Computed values

Formula & Space group & System & Method & Remark & Result \\
\hline
Zn2GaPN4 & I-4 & interstitial H & r2SCAN with HSE06 band edges & - & transition level above valence band (+1/-1) 3.03 eV; transition level below conduction band (+1/-1) 0.85 eV \\
tungstenite (tungsten(IV) sulfide) & P6$_3$/mmc & interstitial C atom & HSE06 & - & transition level above valence band (0/-1) 0.78 eV; transition level below conduction band (0/-1) 0.81 eV; transition level above valence band (-1/-2) 1.35 eV; transition level below conduction band (-1/-2) 0.24 eV \\
Y$_3$VO$_8$H$_3$(10$\bar{1}$) surface & P2$_1$/m & outermost layer Y, subsurface O$_3$H$_2$, from the bulk band edges & HSE06 & - & electron affinity 1.13 eV \\
BaGaBO$_3$F$_2$ & P6$_3$/m & K incorporated on the Ba sublattice & r2SCAN with HSE06 band edges & further charges may be stable & emission width at 300 K (electron capture at charge 0) 0.86 eV \\
BiSn & P4/nmm & - & r2SCAN+rVV10 & - & layer strain when freed -3.6 %; layer spacing in the crystal 4.52 Å; shortest contact between layers 3.88 Å \\
pyrite-type tin(IV) oxide & Pa$\bar{3}$ & O self-interstitial & r2SCAN with HSE06 band edges & - & unpaired electrons (charge +2) 2; unpaired electrons (charge +1) 1; unpaired electrons (charge 0) 0.00 \\
Dy$_2$OS$_2$ & P2$_1$/c & S vacancy, Wyckoff 4e, x = 0.42, y = 0.22, z = 0.47 & r2SCAN with HSE06 band edges & further charges may be stable; 4f levels left out & transition level above valence band (+2/+1) 2.12 eV; transition level below conduction band (+2/+1) 1.42 eV; transition level above valence band (+1/0) 2.75 eV; transition level below conduction band (+1/0) 0.79 eV \\
IrSiSe(001) surface & P2$_1$/c & outermost layer Se, subsurface Si & r²SCAN & - & surface energy 1.29 J/m2 \\
La3Ge3Cl2 & C2/m & (100) surface, ending in Cl over Cl and La & r2SCAN+rVV10 & - & work function 4.42 eV \\
cesium enneachlorodithallate(III) & R$\bar{3}$c & (11$\bar{2}$0) facet, outermost layer 2 Cl, subsurface 2 Cs & r2SCAN+rVV10 & - & surface energy 0.21 J/m2 \\
NiVGe(100) surface & Pnma & outermost layer V, subsurface Ni & r²SCAN & - & work function 3.82 eV \\
chalcopyrite Ga$_{0.5}$Al$_{0.5}$As & - & Si incorporated on the Ga sublattice & r2SCAN with HSE06 band edges & further charges may be stable & zero phonon line (hole capture at charge -1) 1.90 eV; relaxation energy (hole capture at charge -1) 1.24 eV; mean phonon energy (hole capture at charge -1) 17 meV; lower bound on the Huang Rhys factor (hole capture at charge -1) 73.8; classical barrier to nonradiative capture (hole capture at charge -1) 0.09 eV; emission peak if radiative (hole capture at charge -1) 0.66 eV \\